Relaxed structures from a DFT study of interstitial O near the interface of SiO2 on the polar faces of GaN

They can include metastable forms and reference structures, such as a clean host or a free molecule. Learned potentials proposed many of the starting structures, and made any amorphous part.

A periodic cell (Ga79H6N75O74Si33, charge +2), relaxed in r2SCAN:
267
Lattice="11.4786 0 0 -0.4415 11.4701 0 0.483 -0.349 25.1699" pbc="T T T"
N 2.314 8.873 0.433
N 8.469 7.228 0.516
N 4.609 11.144 0.608
N 9.395 4.209 0.709
N 6.263 4.911 0.749
N 3.237 5.761 0.723
N 0.129 6.505 0.721
N 5.422 8.04 0.688
N 10.723 9.588 0.831
N 1.904 0.488 0.851
N 10.329 1.212 0.911
N 7.214 1.953 0.899
N 1.025 3.495 0.856
N 7.736 10.383 0.853
N 4.126 2.749 0.963
Ga 4.084 9.376 1.211
Ga 3.733 0.909 1.349
Ga 8.031 5.461 1.271
Ga 1.89 7.09 1.259
Ga 10.265 7.761 1.251
Ga 7.212 8.576 1.324
Ga 1.043 10.115 1.315
Ga 6.775 0.14 1.387
Ga 8.995 2.458 1.438
Ga 2.777 4.024 1.437
Ga 11.136 4.766 1.364
Ga 5.012 6.235 1.371
Ga 0.578 1.73 1.499
Ga 5.897 3.215 1.521
Ga 9.47 10.915 1.496
N 10.272 7.799 3.25
N 4.115 9.34 3.22
N 3.702 0.913 3.334
N 11.168 4.745 3.33
N 8.083 5.516 3.267
N 5.012 6.278 3.318
N 1.92 7.069 3.251
N 7.214 8.558 3.285
N 1.043 10.093 3.283
N 6.778 0.144 3.352
N 0.605 1.701 3.426
N 8.977 2.459 3.396
N 5.896 3.213 3.44
N 2.79 4 3.375
N 9.441 10.868 3.424
Ga 3.239 5.796 3.944
Ga 0.143 6.546 3.901
Ga 8.531 7.282 3.942
Ga 5.439 8.073 3.922
Ga 2.373 8.838 3.926
Ga 10.765 9.562 3.949
Ga 1.935 0.398 3.964
Ga 10.312 1.189 4.032
Ga 7.22 1.921 4.016
Ga 4.112 2.7 3.998
Ga 1.022 3.495 4
Ga 9.399 4.258 3.973
Ga 6.341 5.018 3.985
Ga 7.662 10.335 3.976
Ga 4.571 11.1 3.956
N 1.927 0.4 5.922
N 1.032 3.48 5.94
N 9.404 4.254 5.932
N 6.341 5.019 5.938
N 3.263 5.785 5.899
N 0.159 6.541 5.882
N 8.538 7.289 5.911
N 5.462 8.065 5.9
N 2.384 8.844 5.893
N 10.777 9.576 5.908
N 7.673 10.337 5.937
N 4.584 11.105 5.922
N 10.32 1.178 5.981
N 7.217 1.932 5.958
N 4.12 2.713 5.95
Ga 3.689 0.911 6.544
Ga 2.792 4.013 6.545
Ga 11.178 4.755 6.533
Ga 1.935 7.06 6.502
Ga 10.3 7.811 6.542
Ga 6.793 0.144 6.574
Ga 0.624 1.687 6.58
Ga 8.981 2.462 6.569
Ga 5.9 3.232 6.564
Ga 8.089 5.524 6.608
Ga 5.02 6.291 6.574
Ga 7.222 8.563 6.579
Ga 4.147 9.328 6.569
Ga 1.048 10.098 6.572
Ga 9.448 10.841 6.567
N 1.97 7.055 8.443
N 6.815 0.144 8.53
N 3.698 0.915 8.486
N 0.648 1.681 8.54
N 8.981 2.447 8.507
N 5.904 3.233 8.512
N 2.777 4.023 8.489
N 11.182 4.734 8.485
N 5.037 6.279 8.547
N 10.303 7.81 8.499
N 7.242 8.561 8.548
N 4.175 9.32 8.543
N 1.06 10.096 8.546
N 9.477 10.827 8.525
N 8.081 5.511 8.577
Ga 0.195 6.538 9.008
Ga 10.328 1.173 9.094
Ga 4.107 2.732 9.055
Ga 2.387 8.813 9.139
Ga 4.592 11.14 9.116
Ga 1.972 0.401 9.214
Ga 7.215 1.945 9.159
Ga 1.033 3.483 9.166
Ga 9.422 4.218 9.159
Ga 3.26 5.783 9.163
Ga 8.558 7.29 9.217
Ga 5.505 8.035 9.221
Ga 10.793 9.554 9.216
Ga 7.713 10.344 9.186
Ga 6.311 4.986 9.259
N 4.053 2.771 10.938
N 0.271 6.547 10.884
N 10.331 1.174 11
N 7.186 1.949 11.11
N 9.421 4.192 11.102
N 3.286 5.781 11.105
N 2.436 8.813 11.096
N 7.777 10.362 11.141
N 4.588 11.164 11.076
N 2.018 0.409 11.214
N 0.987 3.495 11.163
N 8.561 7.271 11.194
N 5.529 8.053 11.238
N 6.264 4.958 11.269
N 10.835 9.503 11.254
Ga 4.195 9.368 11.504
Ga 11.163 4.861 11.631
Ga 6.83 0.155 11.732
Ga 3.807 1.05 11.73
Ga 0.585 1.666 11.687
Ga 8.981 2.405 11.729
Ga 1.949 7.031 11.746
Ga 10.391 7.616 11.71
Ga 9.559 10.89 11.688
Ga 5.776 3.117 11.751
Ga 2.791 4.012 11.759
Ga 8.068 5.448 11.785
Ga 7.307 8.608 11.913
Ga 1.147 10.07 11.895
Ga 4.97 6.279 11.986
O 10.679 6.053 13.087
O 4.907 2.016 13.193
H 2.806 3.932 13.294
H 1.76 6.881 13.275
O 6.068 11.11 13.408
O 10.743 0.078 13.531
O 0.329 1.106 13.46
O 8.829 1.912 13.475
O 8.226 5.273 13.565
O 1.367 9.667 13.635
O 7.414 8.861 13.716
O 4.764 6.366 13.797
Si 9.636 5.564 14.272
Si 6.933 10.231 14.448
Si 9.571 0.915 14.478
Si 4.94 2.38 14.812
O 6.03 3.598 14.887
O 3.051 8.014 14.9
Si 2.279 9.445 14.936
O 3.426 10.605 14.94
O 8.254 11.104 14.899
O 10.174 4.222 14.964
Si 3.854 6.618 15.115
O 2.743 5.401 15.242
O 3.474 2.855 15.306
O 9.61 6.803 15.306
O 5.4 1.119 15.702
O 10.328 1.666 15.669
O 0.941 3.365 15.748
O 5.922 10.085 15.71
Si 2.443 3.947 15.924
Si 10.834 3.182 16.014
O 7.317 5.834 16.009
Si 4.617 11.018 15.973
Si 6.742 4.303 16.174
O 1.429 9.535 16.287
Si 8.471 6.926 16.442
O 4.679 6.725 16.538
O 8.125 8.504 16.64
O 7.884 3.301 16.711
O 10.412 9.887 16.864
O 5.587 4.422 17.309
O 10.306 3.423 17.542
O 2.63 4.122 17.494
Si 0.406 9.593 17.511
Si 8.933 9.64 17.491
O 4.112 10.797 17.486
O 8.003 10.951 17.682
Si 5.21 5.907 17.869
O 9.051 6.452 17.875
Si 8.767 3.213 18.084
O 0.443 8.171 18.305
O 0.848 10.794 18.525
O 6.539 6.436 18.679
O 8.522 1.808 18.825
Si 2.689 4.86 18.915
O 4.018 5.793 18.947
Si 4.793 -0.165 19.008
Si 7.928 0.314 18.99
O 9.284 9.178 19.011
O 6.334 0.293 19.12
O 8.264 4.359 19.123
Si 8.068 5.971 19.076
O 1.398 5.801 19.16
O 3.907 1.172 19.257
Si 0.935 7.295 19.578
O 2.798 3.647 19.956
O 3.955 10.075 20.013
Si 1.116 -0.157 20.061
O 2.226 8.026 20.226
O 1.576 1.376 20.31
Si 3.043 2.092 20.28
O 8.057 11.068 20.337
Si 9.347 10.098 20.353
O 8.543 6.623 20.469
O 10.61 11.099 20.464
O 11.188 7.131 20.646
Si 2.804 9.366 20.922
O 1.588 10.424 21.055
Si 9.727 7.368 21.288
O 9.421 8.952 21.479
O 3.904 2.184 21.653
O 5.409 0.085 22.316
O 3.225 8.945 22.448
Si 4.811 1.502 22.775
O 9.656 6.765 22.822
O 5.711 8.983 23.409
O 6.022 2.286 23.54
O 4.931 4.483 23.508
O 11.079 4.593 23.543
O 1.119 7.66 23.515
O 9.774 2.235 23.64
O 8.384 4.437 23.636
O 2.333 5.047 23.574
O 1.135 1.215 23.742
O 6.975 6.569 23.661
O 7.799 -0.225 23.814
O 4.288 6.918 23.795
O 8.3 8.649 23.849
Si 2.286 8.717 23.767
Ga 5.612 10.723 23.781
O 9.926 10.66 23.833
O 3.722 1.014 23.938
Ga 0.766 5.911 23.917
Si 8.533 7.063 23.941
O 1.635 10.212 23.883
Si 9.807 3.779 24.048
Ga 6.628 4.06 23.958
Ga 10.869 0.904 24.094
Si 3.78 5.397 24.095
Si 5.742 7.579 24.083
Si 8.457 10.185 24.246
Si 2.318 0.29 24.258
H 7.684 1.568 25.043
H 1.514 3.096 25.001
H 11.149 9.36 24.984
H 4.686 2.425 25.117

A periodic cell (Ga79H6N75O74Si33, charge +1, net moment 1 μB), relaxed in r2SCAN:
267
Lattice="11.4786 0 0 -0.4415 11.4701 0 0.483 -0.349 25.1699" pbc="T T T"
N 2.294 8.853 0.43
N 8.448 7.209 0.509
N 4.583 11.117 0.602
N 9.37 4.188 0.696
N 6.24 4.887 0.742
N 3.214 5.737 0.711
N 0.108 6.485 0.707
N 5.4 8.015 0.681
N 1.878 0.465 0.842
N 0.999 3.472 0.845
N 10.699 9.565 0.823
N 7.709 10.358 0.842
N 10.304 1.192 0.904
N 7.185 1.929 0.894
N 4.097 2.724 0.958
Ga 10.243 7.737 1.246
Ga 4.061 9.35 1.212
Ga 3.706 0.885 1.346
Ga 8.006 5.438 1.263
Ga 1.869 7.066 1.256
Ga 7.186 8.552 1.321
Ga 1.018 10.092 1.311
Ga 6.748 0.117 1.383
Ga 8.967 2.436 1.43
Ga 2.751 4 1.43
Ga 11.112 4.744 1.353
Ga 4.986 6.209 1.368
Ga 0.554 1.707 1.495
Ga 5.868 3.19 1.517
Ga 9.444 10.891 1.487
N 1.886 7.044 3.245
N 10.238 7.772 3.239
N 4.077 9.317 3.216
N 6.738 0.119 3.344
N 3.665 0.89 3.329
N 11.135 4.721 3.314
N 8.046 5.494 3.254
N 4.972 6.255 3.311
N 7.175 8.535 3.276
N 1.009 10.068 3.277
N 0.571 1.676 3.418
N 8.938 2.436 3.385
N 5.854 3.19 3.433
N 2.754 3.976 3.365
N 9.404 10.842 3.413
Ga 3.202 5.768 3.944
Ga 0.107 6.52 3.896
Ga 8.493 7.26 3.929
Ga 5.399 8.049 3.918
Ga 2.336 8.813 3.925
Ga 10.729 9.536 3.938
Ga 1.899 0.373 3.961
Ga 10.274 1.166 4.015
Ga 7.177 1.898 4.004
Ga 4.07 2.678 3.996
Ga 0.988 3.473 3.991
Ga 9.364 4.238 3.954
Ga 6.302 4.996 3.975
Ga 7.622 10.312 3.966
Ga 4.53 11.077 3.955
N 1.882 0.371 5.92
N 7.159 1.908 5.944
N 4.065 2.687 5.95
N 0.987 3.454 5.926
N 9.36 4.237 5.908
N 6.29 4.998 5.925
N 3.214 5.751 5.896
N 0.114 6.512 5.874
N 8.49 7.27 5.894
N 5.407 8.045 5.895
N 2.337 8.818 5.893
N 10.732 9.546 5.895
N 7.619 10.315 5.926
N 4.53 11.083 5.923
N 10.27 1.153 5.963
Ga 8.927 2.444 6.529
Ga 11.135 4.723 6.526
Ga 1.892 7.028 6.501
Ga 10.255 7.779 6.529
Ga 9.4 10.809 6.538
Ga 6.738 0.12 6.567
Ga 3.64 0.888 6.551
Ga 0.576 1.664 6.554
Ga 5.845 3.212 6.552
Ga 2.739 3.982 6.562
Ga 8.042 5.502 6.58
Ga 4.968 6.267 6.568
Ga 7.171 8.537 6.564
Ga 4.096 9.307 6.575
Ga 0.998 10.067 6.567
N 1.92 7.023 8.434
N 6.746 0.124 8.528
N 3.635 0.896 8.509
N 0.583 1.648 8.511
N 8.912 2.44 8.458
N 5.839 3.221 8.499
N 2.709 3.982 8.511
N 11.133 4.692 8.474
N 8.027 5.494 8.545
N 4.973 6.263 8.536
N 10.249 7.771 8.486
N 7.179 8.537 8.532
N 9.42 10.789 8.492
N 4.11 9.311 8.558
N 0.996 10.066 8.55
Ga 10.252 1.151 9.018
Ga 0.149 6.497 8.998
Ga 7.157 1.935 9.12
Ga 4.054 2.711 9.088
Ga 9.362 4.204 9.126
Ga 2.321 8.776 9.143
Ga 4.526 11.127 9.146
Ga 1.9 0.38 9.185
Ga 0.962 3.428 9.19
Ga 6.261 4.983 9.223
Ga 3.204 5.748 9.182
Ga 8.495 7.266 9.194
Ga 5.441 8.018 9.213
Ga 10.724 9.513 9.203
Ga 7.657 10.319 9.156
N 10.152 1.161 10.893
N 0.218 6.486 10.865
N 4.045 2.76 10.967
N 7.112 1.945 11.069
N 9.346 4.193 11.068
N 3.224 5.717 11.109
N 2.36 8.745 11.095
N 7.724 10.331 11.103
N 4.528 11.142 11.133
N 1.618 0.204 11.179
N 0.883 3.376 11.212
N 6.231 4.99 11.237
N 8.482 7.247 11.17
N 5.458 8.046 11.235
N 10.719 9.409 11.253
Ga 4.099 9.334 11.511
Ga 11.102 4.808 11.607
Ga 6.827 0.134 11.686
Ga 8.887 2.415 11.674
Ga 5.779 3.19 11.708
Ga 10.313 7.534 11.678
Ga 9.508 10.873 11.678
Ga 0.321 1.568 11.782
Ga 2.713 3.934 11.807
Ga 8.022 5.45 11.784
Ga 1.884 6.944 11.792
Ga 7.249 8.595 11.893
Ga 1.003 9.875 11.938
Ga 4.044 1.136 11.969
Ga 4.902 6.265 11.967
O 2.271 0.872 12.362
O 10.624 6.027 13.052
O 10.924 0.336 13.182
O 5.044 2.146 13.255
H 2.713 3.901 13.331
H 1.689 6.87 13.305
O 6.639 -0.165 13.43
O 8.928 2.017 13.443
O 8.188 5.3 13.573
O 7.408 8.942 13.679
O 1.444 9.691 13.668
O 4.821 6.357 13.789
Si 9.801 0.945 14.271
Si 9.609 5.578 14.262
Si 7.063 10.357 14.405
O 8.481 11.133 14.751
Si 5.025 2.48 14.875
O 6.108 3.688 14.94
O 3.209 8.089 14.891
Si 2.393 9.487 14.944
O 3.534 10.663 14.946
O 10.163 4.257 14.983
Si 3.957 6.671 15.123
O 3.553 2.944 15.342
O 2.822 5.5 15.31
O 9.647 6.842 15.274
O 10.583 1.689 15.471
O 1.008 3.494 15.691
O 6.085 10.235 15.703
O 5.456 1.205 15.751
Si 2.512 4.039 15.937
Si 10.917 3.208 15.953
Si 4.728 11.087 15.976
O 7.411 5.87 16.062
Si 6.828 4.348 16.229
O 1.556 9.553 16.31
O 4.809 6.774 16.537
Si 8.559 6.978 16.454
O 8.216 8.555 16.65
O 7.953 3.314 16.736
O 10.522 9.903 16.86
O 5.675 4.46 17.366
O 10.394 3.353 17.496
O 2.657 4.147 17.519
Si 0.511 9.602 17.515
Si 9.042 9.683 17.494
O 4.227 10.814 17.486
O 8.129 11.007 17.682
Si 5.299 5.961 17.881
O 9.155 6.513 17.884
Si 8.864 3.222 18.083
O 0.524 8.178 18.308
O 0.939 10.802 18.536
O 6.633 6.472 18.698
O 8.598 1.842 18.863
Si 2.771 4.897 18.928
O 4.083 5.858 18.934
Si 4.886 -0.157 19.015
Si 8.024 0.339 19.001
O 9.386 9.217 19.014
O 6.43 0.296 19.13
O 8.4 4.399 19.106
Si 8.168 6.008 19.074
O 1.477 5.824 19.211
O 4.001 1.183 19.266
Si 1.002 7.32 19.601
O 2.932 3.684 19.963
O 4.039 10.078 20.012
Si 1.205 -0.115 20.058
O 2.275 8.08 20.245
O 1.644 1.431 20.258
Si 3.127 2.119 20.271
O 8.151 11.089 20.346
Si 9.442 10.123 20.365
O 8.616 6.654 20.475
O 10.705 11.124 20.477
O 11.252 7.151 20.665
Si 2.879 9.409 20.943
O 1.698 10.509 21.067
Si 9.793 7.388 21.311
O 9.504 8.975 21.489
O 3.943 2.184 21.665
O 5.392 0.054 22.321
O 3.252 8.965 22.473
Si 4.819 1.475 22.793
O 9.681 6.768 22.835
O 5.724 8.956 23.4
O 4.92 4.463 23.497
O 11.064 4.575 23.534
O 1.136 7.633 23.487
O 6.026 2.25 23.567
O 9.763 2.219 23.619
O 8.368 4.418 23.62
O 2.323 5.024 23.557
O 6.973 6.554 23.65
O 1.117 1.192 23.727
O 7.78 -0.245 23.806
O 4.276 6.898 23.785
O 8.303 8.634 23.826
Si 2.284 8.702 23.769
O 9.907 10.648 23.826
Ga 5.596 10.691 23.785
O 3.702 0.991 23.932
Ga 0.758 5.89 23.91
Si 8.529 7.05 23.936
O 1.606 10.188 23.877
Si 9.79 3.761 24.038
Ga 6.611 4.028 23.96
Ga 10.851 0.89 24.095
Si 3.769 5.375 24.083
Si 5.733 7.553 24.077
Si 2.298 0.266 24.25
Si 8.439 10.167 24.239
H 7.646 1.545 25.038
H 1.491 3.069 24.99
H 11.128 9.339 24.976
H 4.66 2.401 25.113

A periodic cell (Ga79H6N75O74Si33, charge -1, net moment 1 μB), relaxed in r2SCAN:
267
Lattice="11.4786 0 0 -0.4415 11.4701 0 0.483 -0.349 25.1699" pbc="T T T"
N 2.298 8.861 0.429
N 8.454 7.216 0.513
N 4.593 11.128 0.6
N 9.379 4.194 0.693
N 6.248 4.894 0.736
N 3.221 5.746 0.713
N 0.113 6.492 0.715
N 5.408 8.029 0.685
N 1.888 0.474 0.844
N 1.01 3.481 0.844
N 10.708 9.576 0.821
N 7.72 10.37 0.842
N 10.314 1.198 0.899
N 7.197 1.937 0.888
N 4.113 2.735 0.96
Ga 4.069 9.363 1.222
Ga 8.014 5.444 1.271
Ga 1.877 7.076 1.265
Ga 10.252 7.75 1.26
Ga 7.197 8.564 1.333
Ga 1.028 10.101 1.322
Ga 6.756 0.127 1.391
Ga 3.719 0.896 1.352
Ga 8.977 2.442 1.434
Ga 2.765 4.008 1.436
Ga 11.121 4.75 1.363
Ga 4.998 6.217 1.37
Ga 0.563 1.716 1.499
Ga 5.884 3.2 1.522
Ga 9.454 10.9 1.497
N 1.903 7.062 3.24
N 10.255 7.79 3.242
N 4.095 9.33 3.218
N 6.759 0.132 3.345
N 3.686 0.9 3.324
N 11.151 4.735 3.315
N 8.066 5.508 3.252
N 4.995 6.27 3.306
N 7.197 8.549 3.28
N 1.026 10.08 3.277
N 0.588 1.688 3.413
N 8.958 2.447 3.378
N 5.88 3.202 3.43
N 2.775 3.991 3.364
N 9.424 10.854 3.414
Ga 3.223 5.79 3.944
Ga 0.126 6.538 3.902
Ga 8.514 7.272 3.947
Ga 5.421 8.063 3.928
Ga 2.353 8.828 3.939
Ga 1.919 0.386 3.965
Ga 10.293 1.179 4.027
Ga 7.202 1.911 4.016
Ga 4.097 2.688 3.998
Ga 1.006 3.485 3.995
Ga 9.378 4.248 3.964
Ga 6.324 5.009 3.984
Ga 10.748 9.552 3.961
Ga 7.644 10.326 3.983
Ga 4.551 11.091 3.968
N 1.911 0.385 5.908
N 7.198 1.921 5.946
N 4.104 2.696 5.937
N 1.014 3.471 5.92
N 9.378 4.246 5.905
N 6.322 5.012 5.923
N 3.246 5.787 5.881
N 0.142 6.538 5.862
N 8.523 7.284 5.904
N 5.443 8.063 5.893
N 2.362 8.838 5.896
N 10.761 9.565 5.91
N 7.652 10.33 5.931
N 4.56 11.098 5.925
N 10.297 1.167 5.961
Ga 2.783 4.008 6.523
Ga 11.154 4.751 6.511
Ga 1.914 7.049 6.519
Ga 6.773 0.136 6.582
Ga 3.662 0.9 6.562
Ga 0.605 1.67 6.557
Ga 8.963 2.454 6.562
Ga 5.885 3.223 6.561
Ga 8.072 5.514 6.607
Ga 5.005 6.285 6.574
Ga 10.29 7.795 6.559
Ga 7.206 8.554 6.586
Ga 4.127 9.318 6.584
Ga 1.03 10.092 6.596
Ga 9.43 10.829 6.571
N 2.781 4.031 8.444
N 11.148 4.734 8.432
N 1.938 7.054 8.444
N 6.787 0.142 8.528
N 3.655 0.909 8.505
N 0.625 1.667 8.495
N 8.962 2.446 8.485
N 5.888 3.232 8.499
N 5.025 6.285 8.527
N 10.293 7.79 8.505
N 7.224 8.56 8.544
N 4.147 9.319 8.549
N 9.456 10.815 8.512
N 8.063 5.508 8.563
N 1.037 10.107 8.567
Ga 10.308 1.169 9.08
Ga 4.088 2.735 9.05
Ga 1.013 3.488 9.053
Ga 0.177 6.501 9.06
Ga 4.564 11.142 9.133
Ga 7.203 1.947 9.158
Ga 9.41 4.218 9.162
Ga 6.293 4.99 9.249
Ga 3.248 5.79 9.165
Ga 8.54 7.285 9.221
Ga 5.486 8.036 9.224
Ga 2.353 8.806 9.165
Ga 10.766 9.538 9.237
Ga 7.696 10.345 9.195
Ga 1.917 0.42 9.263
N 4.064 2.764 10.925
N 0.247 6.459 10.925
N 10.325 1.169 10.959
N 1.104 3.512 10.958
N 7.181 1.95 11.098
N 9.396 4.194 11.082
N 3.289 5.81 11.075
N 2.394 8.82 11.112
N 7.756 10.368 11.132
N 4.554 11.17 11.093
N 8.534 7.268 11.191
N 5.512 8.068 11.242
N 10.809 9.459 11.235
N 1.934 0.45 11.339
N 6.248 4.965 11.261
Ga 4.155 9.366 11.498
Ga 6.827 0.164 11.737
Ga 3.772 1.066 11.744
Ga 0.509 1.769 11.723
Ga 9.01 2.402 11.741
Ga 5.778 3.115 11.717
Ga 2.802 4.033 11.728
Ga 10.385 7.556 11.712
Ga 9.558 10.883 11.736
Ga 11.17 4.724 11.763
Ga 8.063 5.438 11.77
Ga 1.921 6.995 11.788
Ga 7.301 8.623 11.911
Ga 1.081 10.051 11.926
Ga 4.947 6.287 11.973
O 11.443 3.129 12.91
O 10.611 6.077 13.117
O 4.882 2.017 13.199
H 2.796 3.965 13.251
H 1.754 6.89 13.299
O 10.675 -0.024 13.367
O 8.754 1.819 13.444
O 6.06 11.143 13.424
O 8.165 5.289 13.569
O 7.411 8.9 13.72
O 1.37 9.658 13.666
O 4.75 6.394 13.803
Si 9.646 0.799 14.329
Si 9.572 5.59 14.279
Si 6.943 10.275 14.457
Si 4.905 2.38 14.805
O 5.994 3.6 14.905
O 3.091 8.05 15.003
Si 2.274 9.447 14.961
O 3.388 10.641 14.974
O 8.224 11.141 14.993
O 10.053 4.28 15.075
Si 3.869 6.636 15.138
O 3.44 2.855 15.304
O 2.764 5.431 15.313
O 9.542 6.848 15.305
O 10.465 1.644 15.456
O 5.368 1.139 15.727
O 5.902 10.094 15.707
O 0.912 3.451 15.757
Si 10.813 3.151 15.939
Si 2.43 3.966 15.923
Si 4.608 11.03 15.972
O 7.312 5.786 16.063
Si 6.722 4.258 16.197
O 1.403 9.542 16.31
Si 8.439 6.915 16.463
O 4.721 6.713 16.565
O 7.837 3.226 16.736
O 8.061 8.481 16.7
O 10.371 9.865 16.883
O 5.579 4.381 17.347
O 10.289 3.259 17.501
O 2.637 4.06 17.508
Si 0.372 9.585 17.517
Si 8.89 9.626 17.508
O 4.121 10.794 17.498
O 7.957 10.927 17.734
Si 5.212 5.874 17.884
O 9.054 6.445 17.888
Si 8.762 3.142 18.073
O 0.419 8.164 18.322
O 0.802 10.789 18.539
O 6.542 6.381 18.719
O 8.489 1.776 18.884
Si 2.68 4.824 18.909
Si 4.766 -0.182 19.02
Si 7.895 0.285 19.043
O 4.009 5.759 18.958
O 9.266 9.166 19.028
O 8.31 4.321 19.107
O 1.387 5.776 19.134
Si 8.082 5.928 19.079
O 6.303 0.274 19.19
O 3.875 1.154 19.262
Si 0.925 7.264 19.571
O 2.76 3.627 19.977
O 3.913 10.049 20.008
Si 1.092 -0.18 20.08
O 2.221 7.984 20.22
Si 3.035 2.076 20.304
O 1.573 1.342 20.358
Si 9.333 10.074 20.373
O 8.032 11.029 20.384
O 8.551 6.578 20.478
O 10.581 11.096 20.485
O 11.189 7.086 20.651
Si 2.781 9.329 20.926
O 1.543 10.363 21.054
Si 9.73 7.33 21.297
O 9.438 8.916 21.483
O 3.931 2.182 21.648
O 5.328 0.033 22.33
O 3.208 8.9 22.441
Si 4.818 1.48 22.786
O 9.646 6.74 22.831
O 5.713 8.965 23.399
O 6.043 2.242 23.539
O 4.912 4.47 23.501
O 11.061 4.588 23.531
O 1.095 7.658 23.519
O 9.78 2.227 23.61
O 8.359 4.405 23.622
O 2.322 5.056 23.556
O 1.118 1.189 23.723
O 6.967 6.565 23.655
O 7.784 -0.246 23.793
O 4.275 6.913 23.798
O 8.306 8.638 23.834
Si 2.278 8.701 23.776
Ga 5.595 10.706 23.776
O 9.907 10.651 23.813
O 3.692 1.055 23.945
Ga 0.752 5.903 23.927
Si 8.521 7.054 23.948
O 1.656 10.21 23.864
Si 9.789 3.767 24.04
Ga 6.599 4.004 23.958
Ga 10.854 0.891 24.098
Si 3.773 5.387 24.088
Si 5.731 7.567 24.086
Si 8.442 10.173 24.242
Si 2.313 0.287 24.257
H 7.653 1.551 25.032
H 1.503 3.08 24.99
H 11.137 9.344 24.974
H 4.671 2.408 25.114
